Calculated properties

LDA+U predicts that TiBi2FeO6 (space group C2/m) has a density of states within about 0.2 eV of the Fermi level of 0.320 states/eV per atom and a spin polarisation near the Fermi level of -40.41 %. PBE+D2 predicts that CoNi2Cu (space group R3m) has a density of states within about 0.2 eV of the Fermi level of 1.000 states/eV per atom, a mean Fermi velocity of 3.065 10⁵ m/s, a spin polarisation near the Fermi level of -64.97 % and a largest spin moment on one atom of 1.728 μB. DFT-r2SCAN gives TaWMoP3 (space group R3) a density of states within about 0.2 eV of the Fermi level of 0.467 states/eV per atom. DFT-PBEsol predicts that HfVO4 (space group Cmmm) (ε_[001] = +0.75%, uniaxial) has a density of states within about 0.2 eV of the Fermi level of 0.564 states/eV per atom, a spin polarisation near the Fermi level of 99.99 %, a largest spin moment on one atom of 1.018 μB, an energy relative to the unstrained cell of 0.454 meV/atom and a uniaxial stress, positive in tension of 2.251 GPa.